Calculations on C₆H₈Cl₂F₃N₃ (space group Cmcm) with r2SCAN+rVV10 yield an electron density of states mass of 7.8 m_e, an effective density of conduction states at 300 K of 5.4e+20 per cm³, a distance to the next conduction band of 0.14 eV, a hole mass of 1.3 m_e, a hole density of states mass of 2.7 m_e and an effective density of valence states at 300 K of 1.1e+20 per cm³.
With r2SCAN+U, we obtain for Li4NiTiO6 (space group C2) a distance to the next valence band of 0.02 eV.
With r2SCAN meta-GGA, we obtain for the strontium protactinium fluoride SrPa₂F₁₁ (space group Ibam) a net moment of 0.07 μB per atom.
Calculations on the potassium copper rhodium fluoride K₂Cu₃RhF₁₂ (space group P1̄) with r2SCAN+U yield a computed least direct gap of 0.56 eV.
Calculations on intermetallic TaCrMn₄ (space group F4̄3m) with r2SCAN meta-GGA yield a mean Bader charge (Ta) of 0.70 e, a mean Bader charge (Cr) of 0.48 e and a mean Bader charge (Mn) of -0.30 e.
With r2SCAN+rVV10, we obtain for C12H8Br2O (space group Ccc2) a distance to the next valence band of 0.00 eV.
With r2SCAN meta-GGA, we obtain for Sc₄Mo₂C₃S₃ (space group C2/c) a mean Bader basin volume (Sc) of 9.5 Å³, a mean Bader basin volume (Mo) of 13.4 Å³, a mean Bader basin volume (C) of 14.0 Å³ and a mean Bader basin volume (S) of 20.8 Å³.
With r2SCAN meta-GGA, we obtain for Sc₂SbO₂ (space group I4/mmm) a computed band gap with spin-orbit coupling of 0.00 eV.